DFT results

With DFT (r2SCAN), we obtain for y-yttrium pyrosilicate(011) (terminated by O over O) a surface energy of 1.20 J/m². With r²SCAN with HSE06 band edges, we obtain for an O-on-I antisite defect in tetragonal NdBi₂O₄I (P4/mmm) (remark: 4f levels left out) a (+1/-1) transition level above the valence band of 0.88 eV and a (+1/-1) transition level below the conduction band of 1.17 eV. Calculations on a Ca-on-Ag antisite defect in tetragonal CaAg₂O₄ (I4₁/a) with r²SCAN with HSE06 band edges (remark: further charges may be stable) yield a number of unpaired electrons in the 0 charge state of 1 and a number of unpaired electrons in the -1 charge state of 0.00. With DFT (r2SCAN), we obtain for a dilute Bi solute in CaRu2Ge2 (I4/mmm) (remark: it replaces Ge; with a chemical potential of -1.0 eV for the replaced atom) a heat of solution ΔH_sol from the pure element of 0.63 eV. Calculations on a Mg-on-Nd substitution in Ruddlesden–Popper Nd₂Ti₂O₅S₂ with r²SCAN with HSE06 band edges (remark: further charges may be stable) yield a number of unpaired non-4f electrons (q = 0) of 1 and a number of unpaired non-4f electrons (q = -1) of 0.00. With r²SCAN+rVV10, we obtain for cubic CABB(100) (Fm-3m) (terminated by a half layer of Cs₂Br₂ over AgBiBr₄) an onset of empty surface states below the bulk CB edge of 0.11 eV and a half the trace of the surface stress tensor (tensile positive) of 0.3 N/m. With r²SCAN with HSE06 band edges, we obtain for a N-on-O substitution in monoclinic lithium hafnate (C2/c) (site 4c at 0.25 0.25 0) (remark: further charges may be stable) a FWHM at room temperature of the luminescence from electron capture by a centre of charge 0 of 0.73 eV. Calculations on a N-on-O substitution in tetragonal thulium oxyiodide (P4/nmm) with DD-RSH-CAM (remark: further charges may be stable; 4f levels left out) yield a (+1/0) donor level above the valence band of 0.68 eV, a (+1/0) donor level below the conduction band of 4.30 eV, a (0/-1) acceptor level above the valence band of 0.96 eV and a (0/-1) acceptor level below the conduction band of 4.02 eV. With hybrid DFT (HSE06), we obtain for a (001)-oriented surface of monoclinic Bi₂O₂(SO₄) (C2/c) (terminated by Bi over O, from the bulk band edges) a CBM depth below vacuum of 2.40 eV. With hybrid DFT (HSE06), we obtain for the complex formed by F at an interstitial site and a Ti-on-Zr substitution in monoclinic zirconium dioxide (remark: the host may rearrange around Ti_Zr–F_i(0); Ti_Zr–F_i can rearrange into a lower defect; the host may rearrange around F_i(0); F_i can rearrange into a lower defect) a pair binding energy (positive means attraction) for neutral defects of 0.22 eV. With r²SCAN+rVV10, we obtain for a (111)-oriented surface of michenerite (BiPdTe) (terminated by Bi over 4 Pd) an E_vac − EF of 4.33 eV. Calculations on an Er-on-Cd substitution in stannite Ag₂CdGeSe₄ (I-42m) with hybrid DFT (HSE06) (remark: 4f levels left out) yield a (+1/0) donor level above the valence band of 0.86 eV and a (+1/0) donor level below the conduction band of 0.01 eV. Calculations on triclinic copper arsenate(001) (P-1) (terminated by 2 O over Cu) with DFT (r2SCAN) yield a computed band gap at the surface of 1.12 eV. Calculations on triclinic Na₂Ir(OH)₆(001) (P-1) (terminated by OH over Na, from the bulk band edges) with hybrid DFT (HSE06) yield a valence band maximum below the vacuum level of 4.17 eV. Calculations on a Sc-on-Ca antisite defect in rhombohedral CaSc₂TiO₆ (R3) with r²SCAN with HSE06 band edges (remark: further charges may be stable; Its formation energy is below zero at every Fermi level, so either the crystal takes up this defect in bulk, or a competing phase that would limit it isn't listed) yield a (+1/0) donor level above the valence band of 4.10 eV and a (+1/0) donor level below the conduction band of 1.11 eV. Calculations on the complex formed by a Si-on-B substitution and a C-on-B substitution in cubic boron nitride (F-43m) with hybrid DFT (HSE06) yield a (+2/0) transition level above the valence band of 3.76 eV and a (+2/0) transition level below the conduction band of 2.03 eV. With r²SCAN with HSE06 band edges, we obtain for Mg vacancy in Sr2MgTeO6 (C2/m) a ZPL (e⁻ capture at q = -1) of 3.28 eV, a Franck–Condon shift for electron capture at charge -1 of 1.53 eV, a ⟨ħω⟩ (e⁻ capture, initial q = -1) of 52 meV, a lower bound on the Huang–Rhys factor S for electron capture in charge state -1 of 29.2, a classical electron capture barrier ΔEb (initial charge -1) of 0.50 eV and a free-to-bound emission peak (radiative electron capture, initial q = -1) of 1.75 eV. With DFT (r2SCAN), we obtain for tetragonal MgZr₂Ag(001) (P4mm) (terminated by Ag over Zr) an E_vac − EF of 3.71 eV. With DFT (r2SCAN), we obtain for tetragonal BaMnAsF(112) (P4/nmm) (terminated by BaAs over Mn₂F₂) a surface energy of 0.82 J/m². Calculations on monoclinic AlPSe (P2₁/m) with r²SCAN+rVV10 yield a geometric thickness of one layer (without vdW radii) of 3.29 Å, an interlayer d-spacing of the bulk of 6.02 Å and a minimum interatomic separation between neighbouring layers of 3.85 Å. With r²SCAN with HSE06 band edges, we obtain for a C-on-N substitution in monoclinic Y₅ScN₆ (C2/m) (site 8j at 0.24 0.34 0.75, in the growth that favours it most) an E_form at the VBM (q = +3) of 0.18 eV, an E_form at the VBM (q = +2) of 1.08 eV, an E_form at the VBM (q = +1) of 0.68 eV, an E_form at the VBM (q = 0) of 1.10 eV and an E_form at the VBM (q = -1) of 1.87 eV. With DFT (r2SCAN), we obtain for the (110) surface of Ag3Hf2F14 (P-1) (ending in F over Ag, from the bulk band edges) a CBM depth below vacuum of 7.32 eV. With hybrid DFT (HSE06), we obtain for Ga diffusing interstitially in rock-salt magnesia (q=+3) a 3D migration energy barrier Em of 0.67 eV. With hybrid DFT (HSE06), we obtain for the complex formed by a vacancy on the Cd sublattice and an I-on-Te substitution in zinc-blende cadmium telluride (F-43m) a pair binding energy (positive means attraction) for I_Te (q = +1) + V_Cd (q = 0) ⇌ (I_Te-V_Cd) (q = +1) of 0.49 eV and a pair binding energy (positive means attraction) for I_Te (q = +1) + V_Cd (q = -2) ⇌ (I_Te-V_Cd) (q = -1) of 0.95 eV. With r²SCAN+rVV10, we obtain for Pa3IBr7 (P3m1) an exfoliation energy of 14.5 meV/Å², an E_exf of 66 meV/atom and an electrostatic potential step across the monolayer of 0.13 eV. Calculations on monoclinic FeNbTe₅ (P2₁/m) with r²SCAN+rVV10 yield an interlayer d-spacing of the bulk of 9.15 Å and a minimum interatomic separation between neighbouring layers of 3.72 Å. Calculations on Pd vacancy in Nb2Pd3Se8 (Pbam) (site 2a at 0 0 0) with r²SCAN with HSE06 band edges yield a number of unpaired electrons in the +2 charge state of 0.00, a number of unpaired electrons in the -1 charge state of 1 and a number of unpaired electrons in the -2 charge state of 0.00. Calculations on monoclinic Zr₈CN₂(001) (C2/m) (terminated by Zr₄N over C) with DFT (r2SCAN) yield a surface energy of 1.63 J/m². With hybrid DFT (HSE06), we obtain for Hf on Mg's site in MgZn7Se8 (F-43m) (remark: further charges may be stable) a zero-phonon transition energy for hole capture by the q = +1 defect of 1.74 eV, a reorganization energy for hole capture by the q = +1 defect of 0.27 eV, an average phonon energy ⟨ħω⟩ for hole trapping at a defect of charge +1 of 26 meV, a lower limit on the Huang–Rhys factor for hole capture by a center of charge +1 of 10.5, a classical barrier for nonradiative hole capture in charge state +1 of 1.99 eV and a peak emission energy Eem for hole capture at charge +1 (if radiative) of 1.47 eV. With DFT (r2SCAN), we obtain for B-phase vanadium dioxide(010) (terminated by VO₂ over VO₂) an E_vac − EF of 4.97 eV. Experimentally, VO2 (P21/c) has a work function of 4.81 eV. Calculations on monoclinic sodium yttrium oxide(110) (C2/c) (terminated by Na over O, from the bulk band edges) with DFT (r2SCAN) yield a CBM depth below vacuum of -0.36 eV. Calculations on interstitial Se in tetragonal ordered Mg₀.₄Cd₀.₆Se (I-4m2) (in the growth that favours it most) with r²SCAN+rVV10 with HSE06 band edges yield an E_form at the VBM (q = +2) of 1.04 eV, an E_form at the VBM (q = +1) of 1.12 eV, an E_form at the VBM (q = 0) of 1.58 eV, an E_form at the VBM (q = -1) of 4.31 eV and an E_form at the VBM (q = -2) of 6.65 eV.